Simulation summary

According to r²SCAN+rVV10, CsLiPt8Cd2In13 [#115] has a surface energy of the lowest termination of the easiest face of 0.17 J/m².
At the DFT (r2SCAN) level, CsSc4FeOsTe2 [#123] shows a surface energy of the lowest termination of the easiest face of 0.24 J/m² and a work function of the lowest termination of the easiest face of 0.99 eV.
According to DFT-PBEsol, Y5TaN6 [#12] has a surface energy of the lowest termination of the easiest face of 1.19 J/m² and a work function of the lowest termination of the easiest face of 1.90 eV.
At the DFT (r2SCAN) level, SrSc18Hf5N24 [#139] shows a surface energy of the lowest termination of the easiest face of 1.09 J/m².
According to DFT (r2SCAN), Fe8Pt [#139] (element: Pt) has a surface energy of the lowest termination of the easiest face of 2.28 J/m².
At the DFT (r2SCAN) level, RbNa9Pt14Cu5Au [C2/m] shows a surface energy of the lowest termination of the easiest face of 0.07 J/m² and a work function of the lowest termination of the easiest face of 1.22 eV.
At the DFT (r2SCAN) level, Sc3Mo8N16 [R-3m] shows a surface energy of the lowest termination of the easiest face of 1.55 J/m² and a work function of the lowest termination of the easiest face of 1.56 eV.
At the DFT (r2SCAN) level, TlTa12S8 [#5] shows a surface energy of the lowest termination of the easiest face of 0.13 J/m² and a work function of the lowest termination of the easiest face of 3.76 eV.
At the DFT (r2SCAN) level, KY4Th3As6Te2 [P63/mmc] shows a surface energy of the lowest termination of the easiest face of 0.48 J/m² and a work function of the lowest termination of the easiest face of 0.78 eV.
At the DFT (r2SCAN) level, Zr5Te4 [I4/m] shows a surface energy of the lowest termination of the easiest face of 0.49 J/m² and a work function of the lowest termination of the easiest face of 3.57 eV.
At the DFT (r2SCAN) level, BaNb16V9Cr12Si8 [#187] shows a surface energy of the lowest termination of the easiest face of 0.11 J/m² and a work function of the lowest termination of the easiest face of 2.20 eV.
According to DFT (r2SCAN), La7Pd3 [P63mc] (element: Pd) has a surface energy of the lowest termination of the easiest face of 0.81 J/m² and a share of Pd in the easiest face as seen from above of 14 %.
At the DFT (r2SCAN) level, BaLa5AlSiN2 [P4/mmm] shows a surface energy of the lowest termination of the easiest face of 0.34 J/m² and a work function of the lowest termination of the easiest face of 2.08 eV.
According to DFT (r2SCAN), K2Hf4Sb4ON [P4/mmm] has a surface energy of the lowest termination of the easiest face of 0.11 J/m² and a work function of the lowest termination of the easiest face of 1.41 eV.
At the r²SCAN+rVV10 level, CsLa8Au2Ge2As5Te2 [#166] shows a surface energy of the lowest termination of the easiest face of 0.48 J/m² and a work function of the lowest termination of the easiest face of 0.95 eV.
At the r²SCAN+rVV10 level, CaY2O2 [#139] shows a surface energy of the lowest termination of the easiest face of 0.65 J/m² and a work function of the lowest termination of the easiest face of 3.25 eV.